DFT results

| compound | symmetry | theory | average electron effective mass [mₑ] |
|---|---|---|---|
| Nd2(C2O4)(HPO3)2·4H2O | P-1, #2 | r2SCAN | 19.00 |
| C15H17O4P | P21 | r2SCAN+rVV10 | 3.80 |
| hexagonal boron nitride | - | r2SCAN+rVV10 | 0.56 |
| strontium zinc chloride SrZn2Cl6 | C2/c, #15 | r2SCAN+rVV10 | 0.47 |
| yttrium silver sulfide YAgS2 | I4_1md, #109 | r2SCAN | 0.29 |
| cesium thallium oxide Cs3TlO3 | C2/m, #12 | r2SCAN+rVV10 | 0.53 |
| lithium cerium uranium sulfide Li3Ce2US6 | C2/m, #12 | r2SCAN | 0.67 |
| strontium samarium bismuth oxide Sr2SmBiO6 | P2_1/c, #14 | r2SCAN | 0.58 |
| AgTi(SO4)2 | C2/m | r2SCAN+U | 18.00 |
| thallium cerium actinium sulfide Tl2CeAcS4 | P2/m, #10 | r2SCAN+rVV10 | 7.10 |
| francium copper neptunium telluride FrCuNpTe3 | Cmcm, #63 | r2SCAN+rVV10 | 4.10 |
| gallium tantalum fluoride GaTaF6 | Fm-3m, #225 | r2SCAN | 9.80 |
| LiBaAgGeS4 | I-4, #82 | r2SCAN | 0.49 |
| Cm2H4Se | R-3m, #166 | r2SCAN | 1.80 |
| Ag8Se6S | Pm-3, #200 | r2SCAN+rVV10 | 0.20 |
| C20H12N6O2 | P21/c | r2SCAN+rVV10 | 4.10 |
| zinc iron aluminum oxide ZnFeAlO4 | Imma, #74 | r2SCAN+U | 2.50 |
| C9H13CuIN9S3 | P-1, #2 | r2SCAN+rVV10 | 15.00 |
| thallium nickel protactinium oxide Tl3Ni2PaO6 | C2/m, #12 | r2SCAN+U | 0.46 |
| Sr2ScSbO6 | C2/m | r2SCAN | 0.62 |
| Ba2GeSb4S10 | P4_2/mbc, #135 | r2SCAN+rVV10 | 0.46 |
| Tl6BrCl5 | C2/m, #12 | r2SCAN+rVV10 | 0.35 |
| francium thallium yttrium iodide Fr2TlYI6 | Fm-3m, #225 | r2SCAN+rVV10 | 1.00 |
| C24H8 | Cmc21 | r2SCAN+rVV10 | 7.20 |